Computed values

compound & symmetry & case & theory & remark & electron affinity [eV] & experimental value \\
\hline
Si$_2$N$_2$O & - & (110) slab, with a thickness of about 9 Å & LDA & - & 3.33 & - \\
(110)-oriented zinc-blende AlAs surface & No. 216 & thickness t = 10.1 Å & PBEsol & - & 4.66 & AlAs (F-43m): electron affinity = 3.5 eV (approximate value) \\
(100)-oriented ordered Hf$_{0.5}$Ti$_{0.5}$O$_2$ surface & No. 31 & thickness t = 3.9 Å & TPSS & - & 3.16 & - \\
AgP$_2$BiSe$_6$ & No. 148 & atomically thin sheet, 1L nanosheet & HSE06@PBE & doubtful & 3.72 & - \\
(010)-oriented Cs$_2$AgCuO$_2$ surface & No. 12 & thickness t = 5.9 Å & revPBE & - & 0.32 & - \\
Ge$_3$N$_4$ & - & (0001) slab, with a thickness of about 8 Å & PBE & - & 5.23 & - \\
PbBr$_2$ & No. 164 & atomically thin sheet, 2L & rev-vdW-DF2 & - & 4.50 & - \\
PbSb2O6 & P-31m & (11-20) surface, 8.1 Å film & PBE & - & 4.92 & - \\
CoNiBr$_4$ & No. 12 & atomically thin sheet, 2L & HSEsol & - & 4.68 & - \\
beta-ZrNCl & - & atomically thin sheet, 2L & HSE06 & - & 4.42 & - \\
SnSeS & - & (110) slab, roughly 8 Å in thickness, corresponding to a {100} face of the cubic parent & r²SCAN & - & 5.02 & - \\
In2SbAs & Cm & (010) surface, 13.4 Å film & r²SCAN & - & 4.03 & - \\
(10$\bar{1}$0)-oriented hexagonal ZnSe surface & - & thickness t = 13.8 Å & HSE06@PBE & - & 3.65 & ZnSe (F-43m): electron affinity = 4.09 eV (approximate value) \\
ordered Sn$_{0.375}$Ge$_{0.625}$S$_{0.5}$Se$_{0.5}$ & No. 6 & atomically thin sheet, 2L & PBE0@PBE & doubtful & 3.77 & - \\
(11$\bar{2}$0)-oriented LiNbO3-type LiTaO$_3$ surface & - & thickness t = 7.7 Å & PBE & - & 3.86 & - \\
ZnS & - & (10$\bar{1}$0) slab, approx. thickness 13 Å, Se instead of the outermost S & HSE06@PBE & - & 3.53 & - \\
ordered GaTe$_{0.5}$Se$_{0.5}$ & No. 156 & atomically thin sheet, 1L nanosheet & PBE+D3(BJ) & doubtful & 4.18 & - \\
(11$\bar{2}$0)-oriented ScInAlN$_3$ surface & No. 156 & thickness t = 9.4 Å & rev-vdW-DF2 & - & 4.05 & - \\
InAs & - & (10$\bar{1}$0) slab, approx. thickness 8 Å, N instead of the outermost As & PBE & - & 4.58 & - \\
SnSiC2 & P3m1 & (11-20) surface, 5.0 Å film & PBE & - & 4.71 & - \\
B-Ta2O5 & C2/c & (001) surface, 5.4 Å film & HSEsol & - & 4.52 & Ta2O5 (phase not stated): electron affinity = 3.2 eV \\
MgSiO3 & C2/m & (001) surface, 11.1 Å film & PBE+D3(BJ) & - & 3.51 & - \\
Cs2PtC2 & P-3m1 & (11-20) surface, 5.8 Å film & r²SCAN & - & 0.31 & - \\
GaB3N3As & Cm & sheet, 1 layer & PBE+D3(BJ) & doubtful & 2.96 & - \\